{"formula": "orthorhombic Tl3LuInAlCl18", "sg": "P2_12_12", "xc": "r2SCAN+rVV10", "density [g/cm³]": 3.89, "energy above competing phases [meV/atom]": 30, "cohesive energy [eV/atom]": 3.16}
{"formula": "triclinic RbSr4BiCu2O8", "sg": "P-1", "xc": "r2SCAN", "density [g/cm³]": 5.78, "energy above competing phases [meV/atom]": 36, "cohesive energy [eV/atom]": 4.61}
{"formula": "triclinic Ag4Co3ReTe16", "sg": "P-1", "xc": "r2SCAN+rVV10", "density [g/cm³]": 8.01, "energy above competing phases [meV/atom]": 40, "cohesive energy [eV/atom]": 3.23, "states at Fermi level [per eV per atom]": 0.33}
{"formula": "rhombohedral Dy2CF2", "sg": "R-3m", "xc": "r2SCAN+rVV10", "density [g/cm³]": 8.05, "energy above competing phases [meV/atom]": 96}
{"formula": "trigonal Mn2Co3Ge", "sg": "P-3m1", "xc": "r2SCAN", "density [g/cm³]": 8.66, "energy above competing phases [meV/atom]": 19, "cohesive energy [eV/atom]": 4.31, "states at Fermi level [per eV per atom]": 0.45}
{"formula": "tetragonal BeTeO4", "sg": "I-4", "case": "spin-paired calculation", "xc": "r2SCAN", "density [g/cm³]": 3.75, "cohesive energy [eV/atom]": 4.38}
{"formula": "tetragonal Ta7Nb2Bi2", "sg": "I4/mmm", "xc": "r2SCAN", "density [g/cm³]": 13.70, "energy above competing phases [meV/atom]": 20, "cohesive energy [eV/atom]": 6.65, "states at Fermi level [per eV per atom]": 0.94}
{"formula": "monoclinic Ca2Ir2Sn", "sg": "C2/c", "xc": "PBEsol", "density [g/cm³]": 8.84, "energy above competing phases [meV/atom]": 12, "states at Fermi level [per eV per atom]": 0.21}
{"formula": "trigonal KY2PTe2", "sg": "P-3m1", "xc": "r2SCAN+rVV10", "density [g/cm³]": 4.62, "energy above competing phases [meV/atom]": 52, "cohesive energy [eV/atom]": 4.71}
{"formula": "trigonal Tl3ScIn2Se6", "sg": "P-3m1", "xc": "r2SCAN+rVV10", "density [g/cm³]": 7.15, "energy above competing phases [meV/atom]": 12, "cohesive energy [eV/atom]": 3.65}
{"formula": "tetragonal Y4Se5", "sg": "I4/m", "xc": "r2SCAN", "density [g/cm³]": 5.30, "energy above competing phases [meV/atom]": 9, "cohesive energy [eV/atom]": 5.38, "states at Fermi level [per eV per atom]": 0.34}
{"formula": "orthorhombic Sr2TaO3N", "sg": "Imm2", "xc": "r2SCAN", "density [g/cm³]": 6.70, "cohesive energy [eV/atom]": 6.30}